Calculated properties

PBEsol run on F-doped Σ11(113)[1-10] symmetric tilt grain boundary in bcc Mo, 1.01 solute atoms per nm² (remark: the same calculation in r2SCAN missed its lab check) finished: ΔE_seg of the lowest-energy segregation site vs. the most stable bulk Mo site (negative = favourable) = -2.60 eV